Zn2ZrN2 in P-3m1 by r2SCAN meta-GGA => cell volume per atom 12.6 Å^3/atom
FeLiCl4 in Cmmm by HSE06 hybrid DFT => cell volume per atom 22.7 Å^3/atom
CuIr7 in Fm-3m by WC => cell volume per atom 13.9 Å^3/atom
Ti3RuCu4 in P4/mmm by r2SCAN meta-GGA => cell volume per atom 13.4 Å^3/atom
LiAuTe in P63mc by PET-MAD-S 1.6 (machine-learned potential) => cell volume per atom 22.2 Å^3/atom
Ag2InAlO4 in P-3m1 by GGA-PBEsol => cell volume per atom 12.7 Å^3/atom
ZrSH2 in R3m by HSE06 hybrid DFT => cell volume per atom 11.2 Å^3/atom
SrAgSi in P63/mmc by r²SCAN-L => cell volume per atom 25.3 Å^3/atom